r²SCAN run on rhombohedral Hf3Ge3N8 (space group No. 166), -3% biaxial strain in the (11-20) plane (remark: without LO-TO splitting) finished: highest zone-center phonon = 897 cm⁻¹
SevenNet-l3i5 (machine-learned potential) run on cubic Ti8CN (space group No. 225) (remark: without LO-TO splitting) finished: highest zone-center phonon = 513 cm⁻¹
PBEsol0 run on rhombohedral LiFeF6 (space group No. 148), +3.6% shear strain between [0001] and [11-20] (remark: without LO-TO splitting) finished: highest zone-center phonon = 705 cm⁻¹
PBEsol run on tetragonal Sc4HfTaCo6 (space group No. 139) (remark: without LO-TO splitting) finished: highest zone-center phonon = 288 cm⁻¹
PBEsol run on trigonal Rb2AgRhH6 (space group No. 164), -3% biaxial strain in the (0001) plane (remark: without LO-TO splitting) finished: highest zone-center phonon = 1833 cm⁻¹
PET-OMat-S (machine-learned potential) run on monoclinic Cd3Sc3P3SeS2 (space group No. 8) (remark: without LO-TO splitting) finished: highest zone-center phonon = 322 cm⁻¹
HSE06 run on Ti5VC3 (space group P31m) (remark: without LO-TO splitting) finished: highest zone-center phonon = 684 cm⁻¹
PBEsol run on EuAg2Zn2 (space group I4/mmm) (remark: without LO-TO splitting) finished: highest zone-center phonon = 207 cm⁻¹